compound  system  theory  remark  net Bader charge of the reacting C atom at the TS [e]  net Bader charge of the reacting H atom at the TS [e]
clean Ru(0001)  reaction Hf(NMe2)4 → C8H23HfN4* + H* (by C-H scission; Hf(NMe2)4 = tetrakis(dimethylamido)hafnium) at a full inhibitor layer of diethyl sulfide (bound by Et2S → C2H5S* + C2H5*; 2.5 per nm²), less one molecule per cell,, supercell area of 1.57 nm²  r2SCAN+rVV10  the inhibitors move aside, over an unknown barrier  0.23  -0.05